Calculated properties

compound, symmetry, method, mean atomic volume [Å^3/atom]
MnAu6Zn8, R-3, r2SCAN, 17
cubic Laves phase Ru2Gd, -, r2SCAN, 18
In3Pt12Rh, "P4/mmm, #123", r2SCAN, 16
In2CuPd3Mn2, "R3m, #160", r2SCAN, 16
K(O2)4, P1, r2SCAN+rVV10, 15
Zr8Co2Pt, C2/m, r2SCAN, 20
In2PtPd8, "C2/m, #12", r2SCAN, 16
ZrY3Li3Se8, "R-3m, #166", r2SCAN, 24
SnAlAu3, "C2/m, #12", r2SCAN, 21
Ga2Ni6Er3, "Im-3m, #229", r2SCAN, 15
BiLa3Sb2, "Immm, #71", r2SCAN+rVV10, 35
Sn2NiLa3, "Pnma, #62", r2SCAN, 30
KNaY2Cl8, P2/m, r2SCAN+rVV10, 29
Sn2Ni3Ca, "P63/mmc, #194", r2SCAN, 18
MnNi2Si, "P4/mmm, #123", r2SCAN, 11
AgSr2Ba8, "C2/m, #12", r2SCAN, 61
AuCu2Pd2, "C2/m, #12", r2SCAN, 14
Ca4Sb2S, "I-42d, #122", r2SCAN+rVV10, 28
Ga6ZrSc2, "P6/mmm, #191", r2SCAN, 17
K2RbTe3, "Cmcm, #63", r2SCAN+rVV10, 43
PuK2Se3, "C2/m, #12", r2SCAN+rVV10, 30
InY4N2S, "P-6m2, #187", r2SCAN, 20
PuGe3, "Pm-3m, #221", r2SCAN, 19
TcBe22, Fd-3m, r2SCAN, 8
Pt5Pd4Ru, "P4/mmm, #123", r2SCAN, 15
PaBaNaO4, "Imma, #74", r2SCAN, 18
Ag2CuLa3, "P4/mmm, #123", r2SCAN, 27
TiHgRb2S4, "Fddd, #70", r2SCAN+rVV10, 29
ScCuSe2, "P21/c, #14", r2SCAN, 21
C16H11Cl2NOS, "P-1, #2", r2SCAN+rVV10, 11
VKI4, "P-1, #2", r2SCAN+U+rVV10, 38
Mn2PbTlCl8, "P-3, #147", r2SCAN+U+rVV10, 28